Simulation summary

| Compound | Symmetry | Theory | Energy relative to the Cmc21 structure [meV/atom] |
|---|---|---|---|
| SnO | Pmn2<sub>1</sub> | LDA | -44.53 |